Calculated properties

* YNi2In (space group P63/mmc), (10-10) surface, 7.5 Å film: HSE vacuum work function 3.5 eV
* orthorhombic MgY₃Ir₃Zn₂(010) slab (space group Amm2, orthorhombic), 12.2 Å thick film: HSE12s vacuum work function 3.0 eV
* hexagonal Ca₂PdAl₃(101̄0) slab (space group P6₃/mmc, hexagonal), 14.5 Å thick film: vdW-DF3-opt2 vacuum work function 3.2 eV
* tetragonal Ti₃Sb(101) slab (space group I4/mcm, tetragonal), 9.3 Å thick film: LDA vacuum work function 3.5 eV
* layered LiRhO₂(112̄0) slab, 9.1 Å thick film: GGA-PBEsol vacuum work function 4.4 eV
* orthorhombic MgZr₃Pt₂PdAl₂(010) slab (space group Amm2, orthorhombic), 6.2 Å thick film: HSE vacuum work function 3.6 eV
* tetragonal MgIr₂O₆(001) slab (space group P4₂/mnm, tetragonal), 13.9 Å thick film: LDA vacuum work function 6.1 eV
* Ni₆Zn₂Ge, (101̄0)-oriented slab, thickness ≈ 12 Å, indices referred to the ordered cell, Au substituted for the outermost Ni: HSE vacuum work function 5.0 eV
* ordered Hf₀.₅Ti₀.₅S₀.₅Se₁.₅, two-dimensional crystal: LDA (remark: doubtful) vacuum work function 5.8 eV
* tetragonal YNi₄Sn₆(001) slab (space group I4̄2m, tetragonal), 13.9 Å thick film: HSE12s vacuum work function 4.6 eV
* PdPtGe (space group P3m1), (11-20) surface, 4.1 Å film: r²SCAN vacuum work function 4.9 eV
* orthorhombic Pd₂Ge₃(001) slab (space group Pnma, orthorhombic), 12.6 Å thick film: HSE vacuum work function 4.6 eV